First-principles data

| Formula | Symmetry | Method | (ρλ)_max (worst transport axis) [×10⁻¹⁶ Ω m²] | Transport spin polarization P_t [%] |
|---|---|---|---|---|
| tetragonal Fe1 Ir2 V1 | P4/mmm, no. 123 | r²SCAN | 10.1 | -25 |